Simulation summary

## gas-phase reaction P(NHMe)3 → P(NHMe)2 + NHMe
r2SCAN-D4//PBE0-D3(BJ) results
remark: not checked against measurements
bond dissociation enthalpy at 298 K: 291.8 kJ/mol

## gas-phase reaction Fe(acnac)2 → Fe(acnac) + acnac, acnac: 4-methylamino-3-penten-2-onato
r2SCAN-D4//PBE0-D3(BJ) results
remark: not checked against measurements; a ground state's spin is unsure
bond dissociation enthalpy at 298 K: 461.8 kJ/mol

## gas-phase reaction MoPhCl5 → MoCl5 + Ph
CCSD(T)//PBE0-D3(BJ) results
remark: not checked against measurements
bond dissociation enthalpy at 298 K: 90.5 kJ/mol

## gas-phase reaction TiEt(OMe)3 → Ti(OMe)3 + Et
ωB97M(2)//PBE0-D3(BJ) results
bond dissociation enthalpy at 298 K: 224.5 kJ/mol

## gas-phase reaction CuCp(vtms) → CuCp + SiMe3(vinyl), vtms: vinyltrimethylsilane
r2SCAN-D4//PBE0-D3(BJ) results
remark: this method missed its lab check
bond dissociation enthalpy at 298 K: 232.4 kJ/mol

## gas-phase reaction Sb(vinyl)Cl2 → SbCl2 + vinyl
ωB97M-V//PBE0-D3(BJ) results
remark: not checked against measurements
bond dissociation enthalpy at 298 K: 274.0 kJ/mol
Gibbs energy of reaction at 298 K and 1 bar: 223 kJ/mol
Gibbs energy of reaction at 500 K and 1 bar: 186 kJ/mol
Gibbs energy of reaction at 700 K and 1 bar: 151 kJ/mol

## gas-phase reaction TaF4(OiPr) → TaF4 + OiPr
ωB97M-V//PBE0-D3(BJ) results
remark: not checked against measurements
bond dissociation enthalpy at 298 K: 446.2 kJ/mol
Gibbs energy of reaction at 298 K and 1 bar: 397 kJ/mol
Gibbs energy of reaction at 500 K and 1 bar: 360 kJ/mol
Gibbs energy of reaction at 700 K and 1 bar: 323 kJ/mol

## gas-phase reaction WCl5Br → WCl5 + Br
CCSD(T)//PBE0-D3(BJ) results
remark: spin-orbit coupling is treated only roughly
bond dissociation enthalpy at 298 K: 135.4 kJ/mol